{"compound": "TlGaPAs", "space_group": "Pmm2", "system": "+1.5% biaxial strain in the (001) plane", "method": "AM05", "remark": "without LO-TO splitting", "highest optical phonon frequency at Γ [cm⁻¹]": 298}
{"compound": "Cd3ZnS4", "space_group": "Pm", "system": "-1% biaxial strain in the (001) plane", "method": "PET-MAD-S 1.6 (machine-learned potential)", "E_strain [meV per atom]": 1.559, "⟨σ∥⟩ (tension positive) [GPa]": -1.059}
{"compound": "Ta₃Nb₃V₂N₈", "space_group": "P3m1", "system": "-2% uniaxial strain along [11-20]", "method": "MACE-MPA-0 (machine-learned potential)", "E_strain [meV per atom]": 5.988, "uniaxial stress (tension positive) [GPa]": -9.279}
{"compound": "Al₃B₃N₅P", "space_group": "Amm2", "method": "rev-vdW-DF2", "effective mass of electrons [m_0]": 0.44}
{"compound": "TiTaSiGe", "space_group": "Pmmm", "system": "-2% biaxial strain in the (010) plane", "method": "LDA (VWN)", "density of states within about 0.2 eV of the Fermi energy [states/eV per atom]": 0.459}
{"compound": "MnCoNi₆", "space_group": "P4/mmm", "system": "-1.5% uniaxial strain along [001]", "method": "GGA-PBE", "magnetic moment [μ_B/atom]": 1.1}
{"compound": "Mg2CdZnO4", "space_group": "C2/m", "method": "GGA-PBEsol", "V/N [Å³/atom]": 10}
{"compound": "Bi₃SbS₆", "space_group": "R3m", "method": "r²SCAN", "effective mass of electrons [m_0]": 0.24}